Within rev-vdW-DF2, the conversion of surface-bound H₂O to surface-bound OH and one H adatom on Rh(211) with acac preadsorbed at an areal density of 1.7 nm⁻² (1.78 nm² cell, acac: acetylacetonate) (remark: not checked against measurements) is found to have a reaction energy (each species adsorbed separately) of -0.25 eV. Within r2SCAN ΔSCF on r2SCAN+rVV10 geometries, an F atom (in ClF2; bonded to Cl; F-Cl 1.64 Å) of reacted ClF3 (split into ClF2HO (with OH from the slab, with no bond to the surface) and F (on Si)) on α-cristobalite SiO2(101) with 4.9 single silanols per nm² (coverage 0.61 per nm²) (remark: not checked against measurements; other products may be lower; less sure, as electrons probably drifted into a level that the hole pulls down) is found to have a core-level F 1s binding-energy shift (relative to F bonded to Cl in gaseous ClF3, a mean over 3 such atoms) of -0.76 eV and a final-state (screening) part of the F 1s shift (relative to F bonded to Cl in gaseous ClF3, a mean over 3 such atoms) of -0.94 eV. C(O) in corundum (Al₂O₃) (total magnetic moment 0 μB for q = +6 and 1 μB for q = +5, metastable configuration at q = +6) was studied in r²SCAN (remark: it has rearranged away from the named sites; one charge is never the lowest (negative U); the same atoms are lower as another defect; an unsure charge correction; this method missed its lab check), where its transition level above valence band (+6/+5) equals 0.08 eV and its transition level below conduction band (+6/+5) equals 7.07 eV. Diffusion of the Be(B)-V(B) complex in c-BN (path: the lowest for long-range travel, charge -4) was studied in r²SCAN (remark: the pair may not be bound; not checked against measurements), where its migration barrier equals 3.51 eV, its migration volume (positive if pressure raises the barrier) equals 0.9 Å³, its slope of the migration barrier with tensile biaxial strain in the (001) plane (minimum over orientations) equals -145 meV/%, its slope of the migration barrier with tensile biaxial strain in the (001) plane (maximum over orientations) equals 124 meV/%, its slope of the migration barrier with tensile strain under uniaxial stress along [110] (minimum over orientations) equals -99 meV/% and its slope of the migration barrier with tensile strain under uniaxial stress along [110] (maximum over orientations) equals 71 meV/%. a vacuum-separated Hf₀.₅Zr₀.₅O₂ (110) slab containing 8 cation layers and constructed from the monoclinic structure (space group P21/c) (Hf and Zr occupying alternate planes, O adatoms in a peroxide configuration, 3 per side per 38 Å² surface cell) was studied in r2SCAN+rVV10 (remark: not checked against measurements), where its surface energy (mean of both faces, relative to the crystal and free O2 at 0 K) equals 2.4 J/m², its energy relative to the bulk monoclinic (P21/c) phase and free O2 at 0 K equals 700.8 meV per cation, its energy of the crystal that it was cut from relative to the bulk monoclinic (P21/c) phase equals 0.4 meV per cation, its energy change from the bare film (per O added as a peroxide, taking up O2, negative if favorable) equals 0.434 eV, its magnitude of the difference between its faces' vacuum levels equals 0.50 eV and its change in ionisation energy from the bare film (from the bulk band edge, mean of both faces) equals 2.04 eV. Within CCSD(T)//ωB97X-D3(BJ), the gas-phase ion-pair formation e⁻ + Si(NEtMe)(OMe)2 → Si(NEtMe)(OMe)⁺ + OCH3⁻ + e⁻ (remark: not checked against measurements) is found to have a thermochemical threshold energy at 0 K of 9.21 eV. Within HSE06-D3(BJ)//r2SCAN+rVV10, the ligand transfer O* + TaF5 → O-TaF4* + F*, which hands F to a top Mg atom (originally bonded to 5 O) on bare MgO(100) (1.41 nm² cell) (remark: not checked against measurements; a higher saddle may lie on the way; a lower path may exist; the saddle may be that of another motion) is found to have an activation barrier (from the adsorbed state) of 2.74 eV, a transition-state energy (relative to the separated reactants) of -0.72 eV and a reverse barrier of 0.10 eV. Within PBE0-D3(BJ)//ωB97X-D3(BJ), the pre-reaction adduct of Ru(CO)₃ and N₂O on the gas-phase oxygen-transfer pathway to RuO(CO)₃ + N₂ (spin singlet) (remark: not checked against measurements) is found to have an enthalpy at 298 K relative to the separated reactants of -87.8 kJ/mol. Within r²SCAN, cleavage on the (310) plane of C [Fd-3m] (a cut that shares one atomic plane's atoms between the two sides) (remark: this cut was chosen for its relaxed work, and a flat one may break fewer bonds) is found to have a rigid separation energy (at a rigid opening of 1.05 Å) of 14.192 J/m², a rigid separation energy (at a rigid opening of 1.4 Å) of 16.229 J/m², a rigid separation energy (at a rigid opening of 1.9 Å) of 16.390 J/m², a rigid separation energy (at a rigid opening of 2.6 Å) of 16.387 J/m², a rigid separation energy (at a rigid opening of 3.6 Å) of 16.447 J/m² and a rigid separation energy (rigidly separated, far apart) of 16.999 J/m². Within rev-vdW-DF2//r2SCAN+rVV10, SiMe2(NMe2)2 adsorbed on bare GaAs(110) (molecularly adsorbed at 0.74 per nm²) (remark: the same calculation in r2SCAN+rVV10 missed its lab check) is found to have an adsorption energy (negative if bound) of -0.86 eV. the Mn impurity in a Σ5(001) twist boundary of FCC Cu (on Cu sites, solute coverage 1.56 atoms/nm²) was studied in r²SCAN, where its shortest Mn-Cu distance equals 2.64 Å, its Bader charge of the Mn solute equals 0.76 e, its expansion normal to the boundary, relative to the clean one equals 0.05 Å and its magnetic moment of the Mn solute equals 4.08 μB. a regular Si-Si bond with 2 added Cl atoms near the SiO₂/Si(001) interface, model 2 (d_int = 1.9 Å (in Si, from interface #1)) was studied in HSE06 (remark: one site in one model; the defect moves or rebonds away from this site; its depth differs with its charge), where its net spin moment (charge state -2) equals 0.00 μB. Within rev-vdW-DF2, SiH₂Cl₂ on Si-terminated IrSi(011) (cell axes b < a < c) pre-covered with 5.1 F/nm² (supercell area of 1.57 nm²) (remark: this method missed its lab check on clean surfaces; it may split as it lands) is found to have an adsorption energy (negative if bound) of -0.61 eV. Within PBEsol on HSE06 geometries, Cl(Si) in Si (charge 0, spin 1/2, about C1 symmetry, nucleus: Si with 4 Si at 2.35 to 2.36 Å, 6.82 Å from the atom with the most spin) (remark: may be spin-contaminated) is found to have a net spin on the atom (in its Voronoi cell) of 0.010 electrons. Within r²SCAN, Al(N) in AlN (total magnetic moment 1 μB for q = +3 and 0 μB for q = +2, metastable configuration at q = +2) (remark: one charge is never the lowest (negative U); such values missed their lab check) is found to have an emission width at 0 K (electron capture at charge +3) of 0.52 eV and an emission width at 0 K (hole capture at charge +2) of 0.51 eV. Within LAK on r2SCAN geometries, an In atom (bonded to 6 O and 1 H; to 6 O without the defect; 2.01 Å from the defect) at interstitial H (charge -1; as H on metal; nearest metals Zn at 1.9 Å, In at 2.0 Å, Zn at 2.1 Å, Zn at 2.8 Å and In at 3.3 Å) in amorphous indium zinc oxide with an atomic In:Zn ratio of 2:1 (remark: such values missed their lab check, which had only other elements; a learned potential made the glass; usually not the lowest form at this charge; the sign means little, as η is near 1) is found to have a quadrupole coupling C_Q of ¹¹⁵In of 107 MHz.